| crystal | method | Sn-C distance (reacting bond in the first reactant) [Å] | Sn-C Mayer bond order (reacting bond in the first reactant) | Hirshfeld charge on the Sn in the first reactant [e] | Al-Cl distance (reacting bond in the second reactant) [Å] | Al-Cl Mayer bond order (reacting bond in the second reactant) | Hirshfeld charge on the Al in the second reactant [e] |
|---|---|---|---|---|---|---|---|
| gas-phase ligand exchange between Sn(CH3)4 and AlCl3 to form Sn(CH3)3Cl and Al(CH3)Cl2 | ωB97X-D3(BJ) | 2.14 | 1.02 | 0.52 | 2.07 | 1.27 | 0.54 |